DFT results

* Ti2Cu2C (space group R-3m): DFT-PBEsol bulk elastic modulus 145 GPa
* Cr2TiCN2 (space group P3m1, No. 156): PET-OMat-S (machine-learned potential) bulk elastic modulus 330 GPa
* CdCuAgSc (space group F-43m, No. 216): SevenNet-l3i5 (machine-learned potential) bulk elastic modulus 83 GPa
* Zr4CdSiC2 (space group P-6m2): SevenNet-0 (machine-learned potential) bulk elastic modulus 130 GPa
* WGeO4 (space group I41md, No. 109): PET-OMAD-S (machine-learned potential) bulk elastic modulus 135 GPa
* Mg2ScTaO6 (space group R3): MACE-MPA-0 (machine-learned potential) bulk elastic modulus 157 GPa
* Ti3VMo2Ru2N4 (space group C2): PET-MAD-S 1.6 (machine-learned potential) bulk elastic modulus 210 GPa
* TaLaSr2O6 (space group R-3, No. 148): SevenNet-0 (machine-learned potential) bulk elastic modulus 111 GPa
* GaLa3O (space group Pm-3m, No. 221): SevenNet-l3i5 (machine-learned potential) bulk elastic modulus 61 GPa
* Ba2AlIn3Se4Te4 (space group Pm): DFT-PBEsol bulk elastic modulus 24 GPa
* In3RhIr2Mg3 (space group P-62m, No. 189): DFT-PBEsol bulk elastic modulus 120 GPa
* BiVTe (space group Pmn21, No. 31): DFT-PBEsol (remark: not the ground state) bulk elastic modulus 73 GPa
* Hg4Mg2STe5 (space group P3m1, No. 156): PET-OMAD-S (machine-learned potential) bulk elastic modulus 40 GPa
* Na3Fr2Cl5 (space group C2/m, No. 12): PET-MAD-S 1.6 (machine-learned potential) bulk elastic modulus 19 GPa
* RhMo3 (space group Pm-3n, No. 223): PET-OMAD-S (machine-learned potential) bulk elastic modulus 262 GPa
* Cd3PbSe4 (space group I-42m, No. 121): SevenNet-0+D3(BJ) (machine-learned potential) bulk elastic modulus 36 GPa
* Ba2Au (space group Cmce): PET-MAD-S 1.6 (machine-learned potential) bulk elastic modulus 15 GPa
* Sn2HfSe6 (space group C2/m, No. 12): rVV10 bulk elastic modulus 34 GPa
* NiCo3Te8 (space group R-3, No. 148): PET-OMat-S (machine-learned potential) bulk elastic modulus 83 GPa
* LaPtP (space group P-6m2): hybrid DFT (HSE06) bulk elastic modulus 124 GPa
* Ag4Mg2Ca (space group I4/mmm, No. 139): PET-OMAD-S (machine-learned potential) bulk elastic modulus 60 GPa
* Sc4CS3 (space group Cmmm, No. 65): DFT-PBEsol bulk elastic modulus 118 GPa
* MnZnSn2O6 (space group R3): DFT-PBEsol bulk elastic modulus 157 GPa
* SnZnMgO4 (space group Imma, No. 74): MACE-MPA-0+D3(BJ) (machine-learned potential) bulk elastic modulus 144 GPa
* Sr4GeTeI2 (space group P2/m): PET-OMAD-S (machine-learned potential) bulk elastic modulus 22 GPa
* AlVGe (space group P4/nmm): SevenNet-l3i5 (machine-learned potential) bulk elastic modulus 142 GPa
* Sr2NF (space group Fd-3m, No. 227): PET-MAD-S 1.6 (machine-learned potential) bulk elastic modulus 60 GPa
* Ca2Ba2SbTe2Cl (space group I4/mmm, No. 139): PET-MAD-S 1.6 (machine-learned potential) bulk elastic modulus 30 GPa
* ordered Mg0.75Zn0.25Ge2 (space group R-3m, No. 166): DFT-PBEsol bulk elastic modulus 56 GPa
* ZrNaAsO5 (space group C2/c, No. 15): SevenNet-0 (machine-learned potential) bulk elastic modulus 56 GPa
* Sn2TiMg5 (space group C222, No. 21): MACE-MPA-0 (machine-learned potential) bulk elastic modulus 52 GPa
* Ba4As2BrI (space group R-3m): DFT-PBEsol bulk elastic modulus 27 GPa